Simulation summary

With optB88-vdW//rev-vdW-DF2, we obtain for the CH2CO adsorbate on Mo(110) (remark: the same calculation in rev-vdW-DF2 missed its lab check on binding energies) a G_ads (harmonic), 10 Pa, 200 °C of -1.44 eV, a G_ads (harmonic), 10 Pa, 300 °C of -1.16 eV and a G_ads (harmonic), 10 Pa, 400 °C of -0.89 eV.

With RPBE//rev-vdW-DF2, we obtain for atomic I adsorbed on Si-terminated C54-TiSi2(111) (remark: the same calculation in rev-vdW-DF2 missed its lab check on binding energies) a G_ads (harmonic), 10 Pa, 200 °C of -0.99 eV, a G_ads (harmonic), 10 Pa, 300 °C of -0.79 eV and a G_ads (harmonic), 10 Pa, 400 °C of -0.59 eV.

With optB88-vdW//rev-vdW-DF2, we obtain for the HCl adsorbate on Ir(111) (remark: the same calculation in rev-vdW-DF2 missed its lab check on binding energies) a G_ads (harmonic), 10 Pa, 200 °C of 0.67 eV, a G_ads (harmonic), 10 Pa, 300 °C of 0.86 eV and a G_ads (harmonic), 10 Pa, 400 °C of 1.04 eV.

With rev-vdW-DF2, we obtain for cyclo[CH2CH2CH2CH2CHCH] in the adsorbed state on the silicon-terminated (10-11) facet of the hexagonal polymorph of MoSi2 (remark: this method missed its lab check on binding energies) a G_ads (harmonic), 10 Pa, 200 °C of -0.02 eV, a G_ads (harmonic), 10 Pa, 300 °C of 0.26 eV and a G_ads (harmonic), 10 Pa, 400 °C of 0.54 eV.

Calculations on cyclo[C(C(CH2)(CH3))CHCHC(CH3)CHCH]/Ru(10-15) adsorption system with rev-vdW-DF2 (remark: this method missed its lab check on binding energies) yield a G_ads (harmonic), 10 Pa, 200 °C of -2.49 eV, a G_ads (harmonic), 10 Pa, 300 °C of -2.17 eV and a G_ads (harmonic), 10 Pa, 400 °C of -1.85 eV.

Calculations on CH3C(CH2)OH adsorbed on Rh(111) with optB88-vdW//rev-vdW-DF2 (remark: the same calculation in rev-vdW-DF2 missed its lab check on binding energies) yield a G_ads (harmonic), 10 Pa, 200 °C of 0.01 eV, a G_ads (harmonic), 10 Pa, 300 °C of 0.28 eV and a G_ads (harmonic), 10 Pa, 400 °C of 0.56 eV.